Computed values

| Compound | Space group | System | Theory | Remark | Result |
|---|---|---|---|---|---|
| decomposition of CH3OH* to CH2OH* + H* on the (10-15) surface of ruthenium precovered with ethylbenzene at 1.8 molecules per square nanometer | - | 1.69 nm² cell, PhEt: ethylbenzene | rev-vdW-DF2 | this method missed its lab check on clean surfaces' barriers; the clean surface's cell may differ in width | energy of the transition state less that on the clean surface, both relative to the gas 0.45 eV |
| reaction Mo(OH)Cl4* + H* → MoCl4* + H2O* on the Mo(321) surface | - | - | rev-vdW-DF2 | this method puts whole depositions too far uphill | reaction energy (each species adsorbed separately) 0.88 eV |
| aqueous-phase scission of the silicon–oxygen bond in Si(OSiH3)F2-OSiH3 (a molecular model for SiO2) by HF | - | associative pathway, 4 additional explicit waters, etchant concentration 1 mol/L | r2SCAN-D4/SMD//B3LYP-D4 | this method missed its lab check | Gibbs energy barrier at 25 °C (largest rise from the reactants or any minimum reached first) 36.6 kJ/mol; log10 of the Eyring rate per bond in s⁻¹ (25 °C, 1 mol/L of etchant) 6.4 |
| InGaZnO4 (IGZO) | P2/m, monoclinic | substitutional F on the O site complexed with substitutional Mg on the Zn site, Ga and Zn ordered in rows, charge +1, on the O site with 1 Zn at 1.98 Å and 3 In at 2.15 to 2.17 Å, atom: Mg with 4 O at 1.94 to 2.10 Å and 1 F at 2.03 Å, part of the defect | PBEsol ΔSCF on r2SCAN geometries | such values missed their lab check, which had only other elements; the frozen core may make Mg's shifts 10 to 20% too large | core-level Mg 2p binding-energy shift (relative to Mg on Zn's site at charge 0) 0.56 eV |